DFT results

body-centered cubic Li was studied in r2SCAN+D3(BJ), where its compression modulus equals 14 GPa. In the lab, Li (Im-3m) shows a bulk modulus of 11.6 GPa (isothermal).
Within DFT-LDA, Zr4Ti4N5 (P-4m2) is found to have a density of states within about 0.4 eV of the Fermi energy of 0.600 states/eV per atom.
the monoclinic CoCu(001) surface (P2/m) (slab thickness = 14.2 Å) was studied in GGA-PBEsol, where its electron work function equals 5.0 eV.
Within GGA-PBE, Sb substituting for Si (site 3 of 5) in Si5C2Ge3 (Cm) (1 in 15) is found to have a length of lattice vector a of 6.269 Å, a b-axis lattice constant of 3.619 Å, a unit-cell edge length c of 15.32 Å, an average distance from the impurity site to the 4 nearest atoms of 2.572 Å and a relative change in volume per atom of 2.021 %.
Within GGA-PBEsol, the 2H-AlP(11-20) surface (slab thickness = 9.6 Å) is found to have an average nearest-neighbor distance of 2.335 Å, a z_max − z_min of the slab's atomic positions of 8.051 Å and a closest atom–atom distance of 2.297 Å.
Within r²SCAN, the neutral Hf self-interstitial (Hf_i) in trigonal ThHf2O6 (P-31m) (supercell size: 27 atoms) is found to have a max. displacement of host atoms of 0.280 Å.
Within GGA-PBEsol, the tetragonal AgGaS2(110) surface (slab thickness = 10.0 Å) is found to have an average nearest-neighbor distance of 2.300 Å, a z_max − z_min of the slab's atomic positions of 9.057 Å and a closest atom–atom distance of 2.168 Å.
Within MACE-MPA-0 (machine-learned potential), a neutral O vacancy defect (Vac_O) (next to 1 Nb and 2 Ti) in tetragonal TiNbO4 (P-421m) (24-atom host supercell, chemical potentials taken from the elemental phases) is found to have a formation enthalpy of 5.1 eV.
Within PBE+D3(BJ), a 2D sheet of tetragonal BaSnF4 (2-layer-thick film) (remark: doubtful) is found to have a mean layer spacing of 10.86 Å.
the rhombohedral CuZn(11-20) surface (R-3m) (slab thickness = 6.5 Å) was studied in GGA-PBEsol, where its theoretical band-gap energy equals 0.0 eV. Measurements on bulk CuZn (Pm-3m) find a band gap of 0 eV (metallic, no gap).
Within GGA-PBE, the (100) surface of Al3N2As (Imm2) (8.2 Å film) is found to have a theoretical band-gap energy of 1.5 eV.
Within DFT-LDA, a neutral Cu-on-Cr antisite in CuCrS2 (R3m) (28-atom cell, from the pure elements) (remark: doubtful: it includes the strain energy of another functional's geometry) is found to have a formation enthalpy of 1.4 eV.
Within GGA-PBEsol, a 2D sheet of MgCl2 is found to have an ionization energy of 7.5 eV.
trigonal Pb3STe2 (P-3m1) was studied in GGA-PBEsol, where its theoretical band-gap energy equals 0.6 eV.
Within GGA-PBEsol, orthorhombic Hf2ZrTaSi8 (C222) is found to have a density of states within about 0.4 eV of the Fermi energy of 0.246 states/eV per atom.
Within GGA-PBE, the orthorhombic CoB(100) surface (Pnma) (slab thickness = 10.2 Å) is found to have an electron work function of 3.9 eV.
trigonal PbSi5 (P3m1) was studied in PET-OMAD-S (machine-learned potential), where its ΔE_f equals 0.2 eV atom⁻¹.
Within PET-OMAD-S (machine-learned potential), monoclinic Sn2Si3Ge (Cm) is found to have a mean atomic volume of 25 Å3/atom.
Sn substituting for Sc (site 2 of 4) in Y2Sc4InN7 (I4mm) (25% Sn) was studied in GGA-PBEsol, where its length of lattice vector a equals 3.301 Å, its unit-cell edge length c equals 32.70 Å, its average distance from the impurity site to the 6 nearest atoms equals 2.366 Å and its relative change in volume per atom equals 2.836 %.
Within r2SCAN+D3(BJ), a neutral Te vacancy defect (Vac_Te) (site 1 of 3) in trigonal Mo4S5Te3 (P3m1) (supercell size: 36 atoms) is found to have a net μ_spin per cell of 0.084 μ_B and a maximum site-projected spin moment of 0.021 μ_B.
Within PBE+D3(BJ), monoclinic NbVSe5 (Pm) is found to have a length of lattice vector a of 6.372 Å, a b-axis lattice constant of 3.732 Å, a unit-cell edge length c of 8.421 Å, a D_calc of 4.728 g/cm3, an average nearest-neighbor distance of 2.315 Å and a Nb–neighbour distance averaged over the 5 closest atoms of 2.525 Å.
Within HSE06@PBE, trigonal MoSeTe (P-3m1) is found to have a theoretical band-gap energy of 0.8 eV.
the rock salt CsCl(110) surface (slab thickness = 7.3 Å) was studied in MS2, where its E_vac − E_CBM equals 1.0 eV.
Neutral antisite Cs on the Rb sublattice (Cs_Rb) in tetragonal CsRb (P4/mmm) (supercell size: 32 atoms) was studied in GGA-PBE, where its mean radial displacement of the defect's first coordination shell (positive outward) equals 0.037 Å and its max. displacement of host atoms equals 0.068 Å.
the orthorhombic FePtNi2(110) surface (Pmmm) (slab thickness = 4.1 Å) was studied in DFT-LDA, where its average nearest-neighbor distance equals 2.409 Å, its z_max − z_min of the slab's atomic positions equals 2.183 Å and its closest atom–atom distance equals 2.371 Å.
Within GGA-PBE, the t-ZrO2(100) surface (slab thickness = 3.6 Å) is found to have a theoretical minimum vertical band gap of 3.717 eV. In the lab, ZrO2 (tetragonal, P42/nmc) shows a smallest direct gap of 5.87 eV (film, nanostructure, 5 nm layers in Al2O3 nanolaminate, Al2O3 absorption subtracted, optical transmission and reflection).
cubic SiGe7 (P-43m) was studied in GFN1-xTB (tight binding), where its mean atomic volume equals 24 Å3/atom.
Within GGA-PBE, the monoclinic Al2InGa2P3As2(010) surface (Cm) (slab thickness = 8.0 Å) is found to have a theoretical band-gap energy of 1.3 eV.
The (001) surface of θ-Al2O3 (C2/m) (22.0 Å film) was studied in r²SCAN, where its surface energy σ equals 1.7 J m-2. Experimentally, Al2O3 (phase not stated) has a mean surface energy of 0.905 J/m² (face).
A 2D sheet of monoclinic InTeI (P21/c) (2-layer-thick film) was studied in r2SCAN+D3(BJ), where its electron band mass equals 1.15 m_e.
orthorhombic Ti3Co2Si3 (Cmcm) was studied in SevenNet-l3i5 (machine-learned potential), where its ΔE_f equals -0.8 eV atom⁻¹.
Within GGA-PBE, the trigonal Fe2Ni(10-11) surface (P-3m1) (slab thickness = 4.0 Å) is found to have a density of states within about 0.2 eV of the Fermi energy of 1.046 states/eV per atom, a spin polarization near E_F of -71.13 % and a maximum site-projected spin moment of 2.798 μ_B.